HfSiO4 (hafnium silicate) (I4_1/amd, #141), complex formed by an O monovacancy and F on the O site, charge state -2, Cs symmetry / RPBE at r²SCAN's lattice / bond length F-Hf (the shortest at the defect) 2.094 Å
amorphous InGaZnO4 of low density (4.75 g/cm³), O atom (neighbours Zn at 1.83 Å (which has 3 O), Ga at 1.88 Å (4 O), In at 2.08 Å (4 O); 3.21 Å from the defect) at an O vacancy (charge +2; the missing O was bonded to 2 In and 1 Zn; nearest metals Zn at 2.4 Å, Zn at 2.8 Å, In at 2.9 Å, Ga at 3.9 Å and Zn at 4.0 Å) / r2SCAN meta-GGA (remark: not checked against measurements; a learned potential made the glass; includes a lasting rearrangement of the glass; without the cell's charged background, about 0.2 eV higher per unit of positive charge; with the core hole its sign may differ) / initial-state O 1s binding-energy shift (relative to its element's mean in the defect-free film) 0.49 eV / initial-state O 1s binding-energy shift (relative to the same atom without the defect) 0.77 eV
Si(SiH3)2(OH)-SiH3 + HF + H3O⁺ (aqueous Si–Si cleavage, Si cluster model), associative reaction path, 1 M etchant as a preformed complex, 3 added explicit waters / LC-ωPBE-D3(BJ)/SMD//B3LYP-D4 (remark: this method missed its lab check) / Gibbs energy barrier at 25 °C (largest rise from the reactants or any minimum reached first) 141.4 kJ/mol / log10 of the Eyring rate per bond in s⁻¹ (25 °C, 1 mol/L of preassociated etchant) -12.0
AlF3 in amorphous form, reaction Al(acac)2* + F* → Al vacancy + AlF(acac)2(g) at a top Al atom (originally bonded to 5 F), 1.39 nm² supercell / HSE06-D3(BJ)//r²SCAN+rVV10 (remark: not checked against measurements; crowded by its periodic images; one site of one small amorphous model) / desorption energy of the etch product 3.98 eV
bare Ru(0001) surface, surface Ru atom (bonded to 9 Ru, and to Ga of the adsorbate; level with the adsorbate-free surface's top heavy atom; one of 3 alike) beside reacted GaEt3 (split into C2H5Ga (on Ru) and 2 × C2H5 (on Ru)), surface coverage 0.99 nm⁻² / r²SCAN on r²SCAN+rVV10 geometries (remark: other products may be lower) / Bader charge of Ru (ground state) -0.17 e / Bader charge of Ru (with the core hole, counting its charge) -0.44 e
the reaction SiI3N(CH3)2* → N(CH3)2* + SiI3* on Si-terminated tetragonal WSi2(112) / harmonic transition-state theory on r²SCAN+rVV10//rev-vdW-DF2 (remark: the same calculation in rev-vdW-DF2 missed its lab check on barriers; only an estimate, as no saddle converged; further bonds break past the saddle) / log10 of the forward rate constant in s⁻¹ (200 °C) 8.5 / log10 of the forward rate constant in s⁻¹ (300 °C) 9.2 / log10 of the forward rate constant in s⁻¹ (400 °C) 9.6 / log10 of the backward rate constant in s⁻¹ (300 °C, per site at unit coverages) -3.7 / log10 of the reaction probability per collision from the gas (300 °C) -0.1
gaseous MoEtCl3⁻, quartet, anion of: trichloro(ethyl)molybdenum / B2GP-PLYP-D3(BJ)//ωB97X-D3(BJ) (remark: the doublet is spin-contaminated, so the true gap may differ much) / electronic energy of the doublet relative to the quartet 0.57 eV
O in place of one N atom 4.3 Å below the TiN(100) surface / RPBE on rescaled rev-vdW-DF2 geometries (remark: the same calculation in rev-vdW-DF2 missed its lab check on pure metals; run without spin, though it may be magnetic) / substitution energy (O taken from gaseous H2O minus H2, N returned to gaseous NH3 minus 3/2 H2) -0.06 eV
monolayer SnS2 on a polar monolayer of α-In2Se3-type Ga2Se3, 1×1 on 1×1 cells, the polar layer strained to fit / r²SCAN+rVV10 (remark: not checked against measurements) / biaxial strain of the α-In2Se3-type Ga2Se3 layer -3.21 % / biaxial strain of the SnS2 layer 0.00 %
P42/nmc tetragonal HfO2, Ca on 3.12% of cation sites, compensating O vacancies on 1.56% of O sites, epitaxially strained to the (001) plane of the polar phase at -1% biaxial strain, in its own lowest-energy orientation, single Hf31CaO63 SQS / r²SCAN+rVV10 (remark: this method missed its lab check) / energy relative to the polar Pca21 film 61.5 meV per formula unit
180-degree domain wall lying in (010) in ferroelectric Pca21 Hf0.5Zr0.5O2, with the tetragonal pattern reversed and the polar layers in register, which is locally Pbca, cations ordered in planes that alternate along c, at -1% biaxial strain across the polar axis / LDA on r²SCAN+rVV10 geometries (remark: not checked against measurements) / wall energy -48.5 mJ/m² / barrier for the whole wall to move one step (with oxygen staying in its cation tetrahedron) 464.2 mJ/m²
cluster of 2 Mo atoms on α-cristobalite SiO2(101) terminated by 2.4 OSi(CH3)3 and 2.4 OH groups per square nanometer, most stable cluster geometry obtained, surface reaction not included / HSE06+D3(BJ)//r²SCAN+rVV10 (remark: the same calculation in r2SCAN+rVV10 missed its lab check; may include a change of the surface itself; an atom lies within the surface; rests on an intact structure that is metastable against reacting with the surface) / binding energy per atom against free atoms (positive if bound) 1.76 eV
gaseous IrH(PF3)4, name: hydridotetrakis(trifluorophosphine)iridium / ωB97M-V//ωB97X-D3(BJ) (remark: not checked against measurements) / vertical ionization energy 9.45 eV / adiabatic ionization energy 8.26 eV / adiabatic electron affinity 0.79 eV / anion vertical detachment energy 3.74 eV
Y2BiO2 (I4/mmm, #139), crystal structure from r2SCAN / LAK / ballistic conductance per area (across the (001) plane) 0.0138 ×10¹⁵ S/m² / ballistic conductance per area (across the (100) plane) 0.318 ×10¹⁵ S/m² / ballistic conductance per area (across the (110) plane) 0.399 ×10¹⁵ S/m² / ballistic conductance per area (across the (101) plane) 0.306 ×10¹⁵ S/m² / ballistic conductance per area (across the (111) plane) 0.391 ×10¹⁵ S/m²
gaseous SnMe(NH2)2⁺, singlet, cation of: diamido(methyl)tin / ωB97X-D3(BJ) / Hirshfeld charge on the Sn atom 0.90 e / Hirshfeld charge on the methyl ligand 0.10 e / Hirshfeld charge on each amido ligand 0.00 e
Ir on Ru's site in amorphous Ru70Ta30, mean over sites / r2SCAN meta-GGA (remark: not checked against measurements; a learned potential made the glass) / substitution energy (against bulk Ir and bulk Ru) -0.44 eV